Computed values

SiICH3 surface species on a Mo5Si3(110) slab with silicon termination
functional: r²SCAN+rVV10//rev-vdW-DF2
remark: the same calculation in rev-vdW-DF2 missed its lab check
formation energy relative to CH4(g), SiH4(g), HI(g) and H2(g): -1.75 eV

Mo(CH3C(CH2)(CH3)N) adsorbed on Mo/N-terminated β-Mo2N(001)
functional: optB88-vdW//rev-vdW-DF2
remark: the same calculation in rev-vdW-DF2 missed its lab check
ΔE_form (ref. Mo(s), CH4(g), NH3(g), H2(g)): 3.40 eV

Ni(CH3N(CH3)CHCH(CH3)O) adsorbed on Ni/Si-terminated NiSi(111)
functional: RPBE//rev-vdW-DF2
remark: the same calculation in rev-vdW-DF2 missed its lab check
formation energy w.r.t. Ni(s) + CH4(g) + H2O(g) + NH3(g) + H2(g): 4.67 eV

F occupying the oxygen site in underdense a-InGaZnO4 (ρ = 4.75 g cm⁻³), former O site (originally Ga/Ga/In/Zn neighbors at 1.84/2.02/2.25/2.35 Å), EF at CB edge, vs. 1/2 F2 and 1/2 O2
functional: HSE06
remark: a learned potential made the glass; not checked against measurements; one site in one model; includes a lasting rearrangement of the glass
E^f (q = -1): 0.27 eV